1. Sc2HfPd in No. 123: HSE theoretical band gap 0.00 eV